We ran SevenNet-0 (machine-learned potential) on La1 Nb1 O6 Sr1 Zn1 (space group P1, #1) and found that its lowest zone-centre optic mode frequency (negative when imaginary) is 48.06 cm⁻¹.